DFT-r2SCAN run on HfV2Ni4As4 (space group Pm) finished: Hf 5d projected DOS at the Fermi level (states/eV per Hf atom) = 0.42, V 3d projected DOS at the Fermi level (states/eV per V atom) = 0.73, Ni 3d projected DOS at the Fermi level (states/eV per Ni atom) = 0.29, As 4s projected DOS at the Fermi level (states/eV per As atom) = 0.013, As 4p projected DOS at the Fermi level (states/eV per As atom) = 0.14
r2SCAN+rVV10 run on PdPt2Bi4 (space group C2/m) finished: Pd 4d projected DOS at the Fermi level (states/eV per Pd atom) = 0.33, Pt 5d projected DOS at the Fermi level (states/eV per Pt atom) = 0.25, Bi 6s projected DOS at the Fermi level (states/eV per Bi atom) = 0.050, Bi 6p projected DOS at the Fermi level (states/eV per Bi atom) = 0.51